Simulation summary

| Compound | Space group | Case | Theory | Remark | Result |
|---|---|---|---|---|---|
| YWN3 | P21/m | interstitial N | DD-RSH-CAM | further charges may be stable | transition level ε(3+/+) measured from the VBM 1.30 eV; transition level ε(3+/+) measured down from the CBM 1.46 eV; transition level ε(+/0) measured from the VBM 1.54 eV; transition level ε(+/0) measured down from the CBM 1.22 eV; transition level ε(0/-) measured from the VBM 1.65 eV; transition level ε(0/-) measured down from the CBM 1.11 eV |
| fluorite CaF$_{2}$ | - | (Y$_{\mathrm{Ca}}$ + O$_{\mathrm{F}}$) complex | r2SCAN | the host may rearrange around O_F–Y_Ca(-2) | metastable transition level ε(-/2-) measured from the VBM 8.04 eV |